Simulation summary

Compound  System  Functional  Remark  Spin-up minus spin-down s-electron count in the atomic PAW sphere [electrons]
a-InGaZnO₄ model prepared by cooling at 3 K/ps  H atom (neighbours Zn at 1.52 Å (which has 3 O), Zn at 2.11 Å (4 O); nearest O at 2.14 and 2.54 Å) at an O vacancy with one H 2.8 Å away (charge 0; as H on metal; the missing O was bonded to 1 Ga and 3 Zn; the metals nearest to the vacant site are Zn at 1.9 Å, In at 2.2 Å, Zn at 2.6 Å, Zn at 2.7 Å and Zn at 3.1 Å)  HSE06 on r2SCAN geometries  a learned potential made the glass; it may ionize in a larger cell; this form is never the stable one in HSE06  0.008